Computed values

## HBr adsorbed on clean Si(100)-p(2×2) with tilted dimers, 3.4 molecules nm⁻², removal of one surface atom as SiBr4(g), surface area of 1.18 nm² per cell
rev-vdW-DF2//r²SCAN+rVV10 results
remark: not checked against measurements; an upper bound
minimum removal energy over the sites sampled, any ligands coming from the surface: 6.72 eV